Computed values

At the DFT-r2SCAN level, Mn2Pd3AgAu5 (Cm) shows a DOS within ~0.4 eV of EF of 0.338 states/eV per atom, a spin polarization near the Fermi level of -17.71 %, a highest spin magnetic moment among all atomic sites of 4.367 μ_B and a ΔH_mix relative to Mn2Pd3Au6 (C2/m) and Mn2Pd3Ag6 (C2/m) of -15.28 meV atom⁻¹. According to DFT-PBEsol, N1 Ni2 Si2 Sr1 (I4/mmm) has a DOS within ~0.4 eV of EF of 0.349 states/eV per atom. According to SG4, intermetallic ScAu2Zn (Fm-3m) has a DOS within ~0.4 eV of EF of 0.462 states/eV per atom. At the HSE03 level, the point defect S_Se^{0} (site 2 of 7) in Pt2 S1 Se7 Ti2 (P3m1) (36-atom supercell) (remark: doubtful: the average over energy may be far from the value at the Fermi level itself, and can even change the other way) shows a DOS within ~0.4 eV of EF of 0.216 states/eV per atom. According to DFT-PBEsol, the point defect Va_Sb^{0} (6-fold site) in Sb3 Te2 (R-3m) (65-atom supercell) has a DOS within ~0.4 eV of EF of 0.543 states/eV per atom. According to TM, the point defect Sr_La in lanthanum platinum boride (LaPt2B) (P3212) (1 of 9 replaced) has a DOS within ~0.4 eV of EF of 0.305 states/eV per atom. At the DFT-r2SCAN level, Co substituting for Mn in Y3Mn2Ni7 (C2/m) (1 in 6) shows a DOS within ~0.4 eV of EF of 0.695 states/eV per atom, a spin polarization near the Fermi level of -31.89 %, a total magnetization of the cell of 23.01 μ_B and a highest spin magnetic moment among all atomic sites of 3.588 μ_B. At the HISS level, the point defect Au_Se^{0} in Au1 Se1 Te1 (P2/c) (24-atom supercell) shows a DOS within ~0.4 eV of EF of 0.179 states/eV per atom. At the MS-PBEl level, the point defect Va_Pd^{0} (site 3 of 5) in intermetallic MnPd14Ag (P4/mmm) (32-atom supercell) shows a DOS within ~0.4 eV of EF of 1.219 states/eV per atom, a spin polarization near the Fermi level of -11.45 %, a total magnetization of the cell of 16.36 μ_B and a highest spin magnetic moment among all atomic sites of 4.172 μ_B. At the r²SCAN+SOC level, the point defect Ga_Al in intermetallic MgZr6Al (P4/mmm) (1 of 4 replaced) shows a DOS within ~0.4 eV of EF of 0.885 states/eV per atom. At the GAM level, hafnium zirconium vanadium nitride (Hf5ZrVN7) (R3m) (remark: not the ground state; doubtful) shows a DOS within ~0.4 eV of EF of 0.422 states/eV per atom. At the DFT-r2SCAN level, Zn substituting for Pt in Pt2CuAl (P4/mmm) (1 in 16) shows a DOS within ~0.4 eV of EF of 0.207 states/eV per atom.